Simulation summary

[transition-state theory on optB88-vdW//r2SCAN+rVV10] bare Ru(0001), reaction HfCp(NMe2)3 → Hf(C5H5)(NMe2)2* + NMe2* (HfCp(NMe2)3 = (cyclopentadienyl)tris(dimethylamido)hafnium) at a full inhibitor layer of iodoethane (bound by EtI → C2H4* + I* + ½ H2; 2.5 per nm²), 1.57 nm² cell, gas at 10 Pa (remark: not checked against measurements; from a constrained structure, not a true saddle; the inhibitors move aside, over an unknown barrier; with estimated vibrations): lg(k/s⁻¹) for the reaction starting from the adsorbed state, 250 °C = -15.2
[RPBE//rev-vdW-DF2] cyclo[CH(SiH2)CHCHCHCH] adsorbed on the Ni-terminated (100) surface of δ-Ni2Si (lattice axes b < a < c) (remark: the same calculation in rev-vdW-DF2 missed its lab check): ΔE_form with SiH4, CH4 and H2 gases as the energy reference = 5.16 eV
[ωB97M-V//ωB97X-D3(BJ)] gas-phase dissociation Ir(hfac)(C2H4)⁺ → Ir(C2H4)⁺ + hfac, hfac: hexafluoroacetylacetonato (remark: not checked against measurements): E_diss at 0 K = 3.70 eV
[B2GP-PLYP-D3(BJ)//ωB97X-D3(BJ)] gaseous Mo(OH)2⁻, quartet, anion of: dihydroxomolybdenum (remark: spin-contaminated): electronic energy of the sextet state with respect to the quartet state = 0.22 eV
[rev-vdW-DF2] BH3 adsorbed on the Rh(111) surface with 1.9 preadsorbed acetylacetonate ligands per nm², 1.57 nm² cell, acac: acetylacetonate: nearest-neighbour B_ads–Rh_surf distance = 2.13 Å, nearest-neighbour H_ads–Rh_surf distance = 1.82 Å, longest boron-hydrogen bond length in the adsorbate = 1.30 Å
[RPBE + dilute-defect thermodynamics with r2SCAN vibrations] AlCu3 (#59), aluminum-on-copper antisite, mm2 site, 2 equivalent positions per conventional cell, b axis longer than a (remark: not checked against measurements): log10 of the equilibrium defect site fraction (per lattice site) at 400 °C, on-stoichiometry = -3.3, log10 c_eq (per lattice site) at 400 °C, Al-rich by 0.2 at.% = -3.1, log10 c_eq (per lattice site) at 400 °C, Cu-rich by 0.2 at.% = -3.5
[r2SCAN meta-GGA] Mo-terminated A15 Mo3Al(001) / 7 atomic planes of N-terminated rock-salt TiN(111) / Mo-terminated A15 Mo3Al(001) junction, bottom layer first, 3, 10 and 3 surface cells matched in that order, strain at most 3.1%, close-packed rows parallel (remark: an idealized interface; a lower structure may exist): d_interlayer (TiN/top Mo3Al) = 1.30 Å, nearest-neighbor N-Al distance (shortest) across the upper TiN/Mo3Al interface = 1.89 Å, nearest-neighbor N-Mo distance (shortest) across the upper TiN/Mo3Al interface = 2.00 Å, nearest-neighbor Ti-Al distance (shortest) across the upper TiN/Mo3Al interface = 2.76 Å, nearest-neighbor Ti-Mo distance (shortest) across the upper TiN/Mo3Al interface = 2.81 Å
[transition-state theory on HSE06-D3(BJ)//r2SCAN+rVV10] amorphous Ta2O5 with 4.7 OH per nm², reaction [C4H9S]* + Ru(EtCp)2 → EtCp* + [C4H9S]Ru(EtCp) (Ru(EtCp)2 = bis(ethylcyclopentadienyl)ruthenium) at a full inhibitor layer of butanethiol (bound by BuSH + OH* → C4H9S* + H2O; 3.1 per nm²), 1.27 nm² cell, gas at 10 Pa (remark: not checked against measurements; from a constrained structure, not a true saddle; one patch of a glass that a learned potential made; the separated products may be too high; the slab has a lower form; with estimated vibrations): log10 of the site-normalized net reaction rate in s⁻¹ at 150 °C, with competing channels neglected = -30.4, log10 of the site-normalized net reaction rate in s⁻¹ at 250 °C, with competing channels neglected = -25.0, log10 of the site-normalized net reaction rate in s⁻¹ at 350 °C, with competing channels neglected = -21.4
[RPBE//r2SCAN+rVV10] initially bare wurtzite ZnO(10-10), after replacing 0.7 O per nm² by 2 Cl each, reaction O(surface) + 2 HCl(g) → 2 Cl(surface) + H2O(g), 1.34 nm² cell (remark: not checked against measurements): mean energy change of the reaction on going from zero to this coverage = -1.85 eV
[rev-vdW-DF2] RhCl3(ads) on RhAl(110) with Al/Rh termination (remark: this method missed its lab check; some starts fell apart, so it may be short-lived): E_ads (negative if bound) = -4.64 eV, energy of formation from Rh(s), HCl(g) and H2(g) = -1.98 eV
[rev-vdW-DF2] CHCHC adsorbed on the Si-precovered (16.2 nm⁻²), Co/Si-terminated (100) surface of CoSi, slab cell with a surface area of 1.17 nm² (remark: the surface itself rearranges; the layer rearranges into a lower form than its reference; the layer is metastable): nearest-neighbour C_ads–Si_surf distance = 1.86 Å, maximum C-C bond length within the adsorbate = 1.47 Å, length of the C–H bond in the adsorbed state = 1.10 Å
[ωB97M-V/SMD//B3LYP-D4 with no outer waters] aqueous-phase [Cu(HSO4)(H2O)3], distorted seesaw, singlet, ligand bound by 1 sulfuryl O, protonated at sulfuryl O; ligand, in any protonation state: sulfate: Cu IAO atomic charge = 0.74 e, intrinsic atomic orbital charge on the hydrogen sulfate ligand = -0.98 e, average intrinsic atomic orbital (IAO) charge per coordinated water molecule = 0.08 e, max q_IAO(H) = 0.439 e